Calculations on a substitutional Ga impurity at the Si site (Ga_Si) in low quartz (SiO2) (charge +1, spin 1, about C1 symmetry, nucleus: O with 2 Si at 1.59 to 1.64 Å, 2.48 Å from the atom with the most spin) with r²SCAN on HSE06 geometries (remark: HSE06, which gave the structure, may spread the hole too far; in a test radical the isotropic part was over 25% off the all-electron value) yield a ¹⁷O Fermi contact term of -6.67 MHz and a ¹⁷O dipolar hyperfine coupling T (A∥ = a_iso + 2T) of -12.2 MHz.
With r²SCAN+rVV10, we obtain for tetragonal (P42/nmc) HfO2:Be with Be at a cation-site fraction of 3.12% and compensating V_O at an O-site fraction of 1.56% (in-plane cell vectors of the polar phase's (111) plane scaled by +2% biaxial strain, own orientation of lowest energy, one special quasi-random Hf31BeO63 cell) (remark: the tetragonal cell is distorted, and is tetragonal only on average) a volume per cation of 33.38 Å³ and a σ_∥ (mean in-plane stress, tensile positive) of 2.9 GPa.
With PBEsol ΔSCF on r²SCAN+rVV10 geometries, we obtain for a C atom (bonded to 2 H, C and Ga; one of 2 alike) of intact adsorbed GaEt3 on clean amorphous InGaZnO4 (surface concentration Γ = 0.86 nm⁻²) (remark: its lab check passed, but had no case like this; one small patch, and a learned potential made the glass; partly dissociated, with a bond stretched by over 18%; at best metastable, as a reacted form is lower) a binding energy E_b of the carbon 1s level with respect to the vacuum level of the surface without adsorbates (calibrated to one measured line) of 289.62 eV.
With r2SCAN meta-GGA, we obtain for a B interstitial defect (B_i) in zinc-blende SiGe (ordered alloy phase, net charge +1, trigonal (C3v) defect symmetry) (remark: the structure may be metastable in r2SCAN; further local modes may be missing) a length of the B–Si bond at the defect center in a supercell of 64 lattice sites with single-k-point sampling of 2.008 Å and a total spin magnetic moment of 0 Bohr magnetons.
With r2SCAN meta-GGA, we obtain for Y–Sc co-doped polar o-phase ZrO2 (Pca2_1) with Y on 6.25% and Sc on 6.25% of cation sites, compensated by vacancies on 3.12% of O sites (unstressed, a single quasi-random Zr28Y2Sc2O62 supercell, uniform P reversal in which polar and spacer layers trade places) (remark: not checked against measurements; a more distorted form of the stress-free polar phase is lower) a transition-state energy for polarization switching, relative to the initial polar state of 20.5 meV per formula unit, a total energy change on polarization reversal with the dopant configuration frozen of 16.4 meV per formula unit and a ½ΔP on switching, c-axis component of 40.2 μC/cm².
With rev-vdW-DF2, we obtain for tungsten ad-atom on a free-standing WSi2N4 sheet one layer thick (remark: not checked against measurements) a binding energy of the free neutral atom to the sheet (positive if bound) of 0.37 eV.
With r²SCAN+rVV10, we obtain for a free-standing (100) film of 6 cation layers cut from monoclinic (P21/c) HfO2 (with 1 × (O replaced by 2 Cl) on each face per 27 Å² cell) (remark: the same calculation in HSE06 missed its lab check; the k-mesh can miss a band edge) an average bulk-referenced IP of the two surfaces of 8.62 eV.
Calculations on the ligand exchange [SbCl2(OH)(H2O)] + Cl⁻ + H⁺ ⇌ [SbCl3(H2O)] + H2O in water with ωB97M-V/SMD//B3LYP-D4 with 12 explicit outer waters (remark: not checked against measurements, and ωB97M-V/SMD's mean absolute error on binding constants is 1.8 log units) yield a logarithmic equilibrium constant log K at 25 °C of -2.4 and a standard Gibbs free energy of reaction at 25 °C of 13.6 kJ mol⁻¹.